Calculated properties

Li3NaO6TeZn (C2, no. 5) / r2SCAN shifted to the HSE06 gap / energy at which direct absorption first reaches 1 per micrometre: 5.47 eV / calculated blueshift of the absorption onset from the bandgap: 0.81 eV / energy at which direct absorption first reaches 10 per micrometre: 5.94 eV / α_dir(589 nm): 0.00 per μm / theoretical maximum power conversion efficiency of a 0.5 μm thick solar cell from direct absorption: 0.0 %
K3NaTl2Br6 (C2/m) / r2SCAN+rVV10 shifted to the HSE06 gap / energy at which direct absorption first reaches 1 per micrometre: 4.50 eV / calculated blueshift of the absorption onset from the bandgap: 0.14 eV / energy at which direct absorption first reaches 10 per micrometre: 4.94 eV / α_dir(589 nm): 0.00 per μm / theoretical maximum power conversion efficiency of a 0.5 μm thick solar cell from direct absorption: 0.0 %
C12H7BrCl2O3S (P-1, no. 2) / r2SCAN+rVV10 shifted to the HSE06 gap / energy at which direct absorption first reaches 1 per micrometre: 4.47 eV / calculated blueshift of the absorption onset from the bandgap: 0.16 eV / energy at which direct absorption first reaches 10 per micrometre: 4.68 eV / α_dir(589 nm): 0.00 per μm / theoretical maximum power conversion efficiency of a 0.5 μm thick solar cell from direct absorption: 0.0 %
Rb2NpBr4F2 (C2/m) / r2SCAN+rVV10 shifted to the HSE06 gap / energy at which direct absorption first reaches 1 per micrometre: 4.03 eV / calculated blueshift of the absorption onset from the bandgap: 0.84 eV / energy at which direct absorption first reaches 10 per micrometre: 5.62 eV / α_dir(589 nm): 0.00 per μm / theoretical maximum power conversion efficiency of a 0.5 μm thick solar cell from direct absorption: 0.2 %
C20H12B2Br2 (P21/c, no. 14) / r2SCAN+rVV10 shifted to the HSE06 gap / energy at which direct absorption first reaches 1 per micrometre: 2.81 eV / calculated blueshift of the absorption onset from the bandgap: 0.22 eV / energy at which direct absorption first reaches 10 per micrometre: 2.81 eV / α_dir(589 nm): 0.00 per μm / theoretical maximum power conversion efficiency of a 0.5 μm thick solar cell from direct absorption: 6.2 %
B3FO9Sr5 (Pnma, no. 62) / r2SCAN shifted to the HSE06 gap / energy at which direct absorption first reaches 1 per micrometre: 6.86 eV / calculated blueshift of the absorption onset from the bandgap: 0.89 eV / energy at which direct absorption first reaches 10 per micrometre: 7.26 eV / α_dir(589 nm): 0.00 per μm / theoretical maximum power conversion efficiency of a 0.5 μm thick solar cell from direct absorption: 0.0 %
Li2GeV2SiO10 (Pm) / r2SCAN shifted to the HSE06 gap / energy at which direct absorption first reaches 1 per micrometre: 3.99 eV / calculated blueshift of the absorption onset from the bandgap: 0.32 eV / energy at which direct absorption first reaches 10 per micrometre: 4.09 eV / α_dir(589 nm): 0.00 per μm / theoretical maximum power conversion efficiency of a 0.5 μm thick solar cell from direct absorption: 0.0 %
RaFe2OS2 (Pmmn) / r2SCAN shifted to the HSE06 gap / energy at which direct absorption first reaches 1 per micrometre: 3.09 eV / calculated blueshift of the absorption onset from the bandgap: 0.12 eV / energy at which direct absorption first reaches 10 per micrometre: 3.30 eV / α_dir(589 nm): 0.00 per μm / theoretical maximum power conversion efficiency of a 0.5 μm thick solar cell from direct absorption: 3.5 %
F6INa (R-3, no. 148) / r2SCAN shifted to the HSE06 gap / energy at which direct absorption first reaches 1 per micrometre: 5.48 eV / calculated blueshift of the absorption onset from the bandgap: 0.04 eV / energy at which direct absorption first reaches 10 per micrometre: 5.49 eV / α_dir(589 nm): 0.00 per μm / theoretical maximum power conversion efficiency of a 0.5 μm thick solar cell from direct absorption: 0.0 %
Ac3O4I (P4/mmm) / r2SCAN shifted to the HSE06 gap / energy at which direct absorption first reaches 1 per micrometre: 4.29 eV / calculated blueshift of the absorption onset from the bandgap: 0.44 eV / energy at which direct absorption first reaches 10 per micrometre: 5.45 eV / α_dir(589 nm): 0.00 per μm / theoretical maximum power conversion efficiency of a 0.5 μm thick solar cell from direct absorption: 0.0 %
TlPbErCl6 (P-31c) / r2SCAN+rVV10 shifted to the HSE06 gap (remark: 4f levels left out) / energy at which direct absorption first reaches 1 per micrometre: 5.02 eV / calculated blueshift of the absorption onset from the bandgap: 0.04 eV / energy at which direct absorption first reaches 10 per micrometre: 5.48 eV / α_dir(589 nm): 0.00 per μm / theoretical maximum power conversion efficiency of a 0.5 μm thick solar cell from direct absorption: 0.0 %
strontium uranium bromide SrUBr6 (C2/c, no. 15) / r2SCAN+rVV10 shifted to the HSE06 gap / energy at which direct absorption first reaches 1 per micrometre: 3.09 eV / calculated blueshift of the absorption onset from the bandgap: 0.01 eV / energy at which direct absorption first reaches 10 per micrometre: 5.05 eV / α_dir(589 nm): 0.00 per μm / theoretical maximum power conversion efficiency of a 0.5 μm thick solar cell from direct absorption: 0.8 %
LiMgSeI (R3m) / r2SCAN+rVV10 shifted to the HSE06 gap / energy at which direct absorption first reaches 1 per micrometre: 4.05 eV / calculated blueshift of the absorption onset from the bandgap: 0.03 eV / energy at which direct absorption first reaches 10 per micrometre: 4.86 eV / α_dir(589 nm): 0.00 per μm / theoretical maximum power conversion efficiency of a 0.5 μm thick solar cell from direct absorption: 0.0 %
EuNiF5 (C2/c) / r2SCAN+U shifted to the HSE06 gap / energy at which direct absorption first reaches 1 per micrometre: 3.36 eV / calculated blueshift of the absorption onset from the bandgap: 0.03 eV / energy at which direct absorption first reaches 10 per micrometre: 3.42 eV / α_dir(589 nm): 0.00 per μm / theoretical maximum power conversion efficiency of a 0.5 μm thick solar cell from direct absorption: 1.4 %
Hf2N2O (C2/m, no. 12) / r2SCAN shifted to the HSE06 gap / energy at which direct absorption first reaches 1 per micrometre: 3.21 eV / calculated blueshift of the absorption onset from the bandgap: 0.35 eV / energy at which direct absorption first reaches 10 per micrometre: 3.43 eV / α_dir(589 nm): 0.00 per μm / theoretical maximum power conversion efficiency of a 0.5 μm thick solar cell from direct absorption: 2.4 %
cesium cobalt molybdenum oxide CsCoMo2O8 (C2/m, no. 12) / r2SCAN+U shifted to the HSE06 gap / energy at which direct absorption first reaches 1 per micrometre: 3.95 eV / calculated blueshift of the absorption onset from the bandgap: 0.05 eV / energy at which direct absorption first reaches 10 per micrometre: 4.43 eV / α_dir(589 nm): 0.00 per μm / theoretical maximum power conversion efficiency of a 0.5 μm thick solar cell from direct absorption: 0.0 %
orthorhombic F3H4MnN perovskite / r2SCAN+U shifted to the HSE06 gap / energy at which direct absorption first reaches 1 per micrometre: 6.73 eV / calculated blueshift of the absorption onset from the bandgap: 1.36 eV / energy at which direct absorption first reaches 10 per micrometre: 7.91 eV / α_dir(589 nm): 0.00 per μm / theoretical maximum power conversion efficiency of a 0.5 μm thick solar cell from direct absorption: 0.0 %
B2CrO6Pu (R-3, no. 148) / r2SCAN+U shifted to the HSE06 gap / energy at which direct absorption first reaches 1 per micrometre: 3.18 eV / calculated blueshift of the absorption onset from the bandgap: 0.03 eV / energy at which direct absorption first reaches 10 per micrometre: 4.77 eV / α_dir(589 nm): 0.00 per μm / theoretical maximum power conversion efficiency of a 0.5 μm thick solar cell from direct absorption: 2.2 %
C6H2Br2ClF (P21/c, no. 14) / r2SCAN+rVV10 shifted to the HSE06 gap / energy at which direct absorption first reaches 1 per micrometre: 4.82 eV / calculated blueshift of the absorption onset from the bandgap: 0.15 eV / energy at which direct absorption first reaches 10 per micrometre: 4.89 eV / α_dir(589 nm): 0.00 per μm / theoretical maximum power conversion efficiency of a 0.5 μm thick solar cell from direct absorption: 0.0 %
Ca2GeS4 (Fddd, no. 70) / r2SCAN+rVV10 shifted to the HSE06 gap / energy at which direct absorption first reaches 1 per micrometre: 3.53 eV / calculated blueshift of the absorption onset from the bandgap: 0.37 eV / energy at which direct absorption first reaches 10 per micrometre: 4.29 eV / α_dir(589 nm): 0.00 per μm / theoretical maximum power conversion efficiency of a 0.5 μm thick solar cell from direct absorption: 1.0 %
C8H12F6N3P (P-1, no. 2) / r2SCAN+rVV10 shifted to the HSE06 gap / energy at which direct absorption first reaches 1 per micrometre: 6.12 eV / calculated blueshift of the absorption onset from the bandgap: 0.02 eV / energy at which direct absorption first reaches 10 per micrometre: 6.13 eV / α_dir(589 nm): 0.00 per μm / theoretical maximum power conversion efficiency of a 0.5 μm thick solar cell from direct absorption: 0.0 %
strontium lead magnesium chloride SrPb2MgCl8 (P2/m, no. 10) / r2SCAN shifted to the HSE06 gap + SOC / energy at which direct absorption first reaches 1 per micrometre: 4.18 eV / calculated blueshift of the absorption onset from the bandgap: 0.26 eV / energy at which direct absorption first reaches 10 per micrometre: 4.37 eV / α_dir(589 nm): 0.00 per μm / theoretical maximum power conversion efficiency of a 0.5 μm thick solar cell from direct absorption: 0.0 %
HNpO6Sr2 (P1, no. 1) / r2SCAN shifted to the HSE06 gap + SOC / energy at which direct absorption first reaches 1 per micrometre: 2.79 eV / calculated blueshift of the absorption onset from the bandgap: 0.04 eV / energy at which direct absorption first reaches 10 per micrometre: 4.03 eV / α_dir(589 nm): 0.00 per μm / theoretical maximum power conversion efficiency of a 0.5 μm thick solar cell from direct absorption: 6.3 %
potassium actinium uranium sulfide K2Ac2US6 (C2/m, no. 12) / r2SCAN+rVV10 shifted to the HSE06 gap / energy at which direct absorption first reaches 1 per micrometre: 2.99 eV / calculated blueshift of the absorption onset from the bandgap: 0.22 eV / energy at which direct absorption first reaches 10 per micrometre: 4.46 eV / α_dir(589 nm): 0.00 per μm / theoretical maximum power conversion efficiency of a 0.5 μm thick solar cell from direct absorption: 3.0 %
yttrium zinc platinum oxide Y2ZnPtO6 (P21/c, no. 14) / r2SCAN shifted to the HSE06 gap / energy at which direct absorption first reaches 1 per micrometre: 3.96 eV / calculated blueshift of the absorption onset from the bandgap: 0.42 eV / energy at which direct absorption first reaches 10 per micrometre: 4.32 eV / α_dir(589 nm): 0.00 per μm / theoretical maximum power conversion efficiency of a 0.5 μm thick solar cell from direct absorption: 0.2 %
CsK2CuS2 (Pnnm) / r2SCAN+rVV10 shifted to the HSE06 gap / energy at which direct absorption first reaches 1 per micrometre: 3.68 eV / calculated blueshift of the absorption onset from the bandgap: 0.27 eV / energy at which direct absorption first reaches 10 per micrometre: 3.92 eV / α_dir(589 nm): 0.00 per μm / theoretical maximum power conversion efficiency of a 0.5 μm thick solar cell from direct absorption: 0.5 %
BrLaO2Sr (Cmcm, no. 63) / r2SCAN shifted to the HSE06 gap / energy at which direct absorption first reaches 1 per micrometre: 4.51 eV / calculated blueshift of the absorption onset from the bandgap: 0.25 eV / energy at which direct absorption first reaches 10 per micrometre: 5.85 eV / α_dir(589 nm): 0.00 per μm / theoretical maximum power conversion efficiency of a 0.5 μm thick solar cell from direct absorption: 0.0 %
AcAtS (R-3m, no. 166) / r2SCAN shifted to the HSE06 gap + SOC / energy at which direct absorption first reaches 1 per micrometre: 3.58 eV / calculated blueshift of the absorption onset from the bandgap: 0.42 eV / energy at which direct absorption first reaches 10 per micrometre: 3.73 eV / α_dir(589 nm): 0.00 per μm / theoretical maximum power conversion efficiency of a 0.5 μm thick solar cell from direct absorption: 0.9 %
GdBO3 (C2/c) / r2SCAN shifted to the HSE06 gap / energy at which direct absorption first reaches 1 per micrometre: 7.06 eV / calculated blueshift of the absorption onset from the bandgap: 0.07 eV / energy at which direct absorption first reaches 10 per micrometre: 7.42 eV / α_dir(589 nm): 0.00 per μm / theoretical maximum power conversion efficiency of a 0.5 μm thick solar cell from direct absorption: 0.0 %
thallium samarium tin bromide TlSmSnBr6 (P312, no. 149) / r2SCAN+rVV10 shifted to the HSE06 gap (remark: 4f levels left out) / energy at which direct absorption first reaches 1 per micrometre: 4.03 eV / calculated blueshift of the absorption onset from the bandgap: 0.13 eV / energy at which direct absorption first reaches 10 per micrometre: 4.04 eV / α_dir(589 nm): 0.00 per μm / theoretical maximum power conversion efficiency of a 0.5 μm thick solar cell from direct absorption: 0.0 %
rubidium potassium sodium sulfide RbKNa2S2 (P4mm, no. 99) / r2SCAN+rVV10 shifted to the HSE06 gap / energy at which direct absorption first reaches 1 per micrometre: 3.58 eV / calculated blueshift of the absorption onset from the bandgap: 0.08 eV / energy at which direct absorption first reaches 10 per micrometre: 4.46 eV / α_dir(589 nm): 0.00 per μm / theoretical maximum power conversion efficiency of a 0.5 μm thick solar cell from direct absorption: 0.9 %
CuNiO8S2 (P21/c, no. 14) / r2SCAN+U shifted to the HSE06 gap / energy at which direct absorption first reaches 1 per micrometre: 3.91 eV / calculated blueshift of the absorption onset from the bandgap: 0.04 eV / energy at which direct absorption first reaches 10 per micrometre: 4.12 eV / α_dir(589 nm): 0.00 per μm / theoretical maximum power conversion efficiency of a 0.5 μm thick solar cell from direct absorption: 0.1 %